r²SCAN predicts that Ti₄IrC₂ (No. 63) has a CIELAB lightness L* of 76, a colour parameter a* of 2, a colour coordinate b* of 0.00 and a C* of 2.
r²SCAN gives Ba₂Au₄Ge₃Sb (No. 115) an Au–Ge nearest-neighbor distance of 2.60 Å, an Au–Sb nearest-neighbor distance of 2.79 Å and a Ba–Au nearest-neighbor distance of 3.51 Å.